DFT results

(110) TbV4Fe8 surface [I4/mmm, #139], top layer 2 Fe, then 2 V and, on the other side, top layer TbFe2, then 2 Fe; r2SCAN meta-GGA; mean surface energy: 2.24 J/m²; mean tensile surface stress averaged over directions: 1.5 N/m
(001) YMnRuSi2 surface [I-4m2, #119], top layer half a plane of Y, then Si; r2SCAN meta-GGA; mean surface energy: 1.97 J/m²; mean tensile surface stress averaged over directions: 0.5 N/m
Co4Ga3Al [P4/mmm], (100) surface, ending in half a plane of Co over Ga3Al; r2SCAN meta-GGA; mean surface energy: 2.33 J/m²; mean tensile surface stress averaged over directions: 2.1 N/m
(001) CrRhSnO6 surface [P4_2nm, #102], top layer SnO2, then RhO2 and, on the other side, top layer CrO2, then RhO2; r2SCAN meta-GGA; mean surface energy: 1.95 J/m²; mean tensile surface stress averaged over directions: 1.9 N/m
(0001) BiMg2MnO6 surface [R3, #146], top layer Mg, then 3 O and Mn and, on the other side, top layer Bi, then 3 O; r2SCAN meta-GGA; mean surface energy: 0.58 J/m²; mean tensile surface stress averaged over directions: 1.8 N/m
Sc5ZrZn4 [P4/mmm], (001) surface, ending in Zr over Sc and, on the other side, ending in Sc over Zn, Sc and Zn; r2SCAN meta-GGA; mean surface energy: 1.53 J/m²; mean tensile surface stress averaged over directions: 1.2 N/m
ScCu2Si2 [I4/mmm], (101) surface, ending in Sc over Cu and, on the other side, ending in Cu over Si; r2SCAN meta-GGA; mean surface energy: 1.76 J/m²; mean tensile surface stress averaged over directions: 0.4 N/m
(001) Ba2Pd4AgSb3 surface [P-4m2, #115], top layer half a plane of Ba, then Pd and, on the other side, top layer half a plane of Ba, then Sb; r2SCAN meta-GGA; mean surface energy: 0.92 J/m²; mean tensile surface stress averaged over directions: 0.0 N/m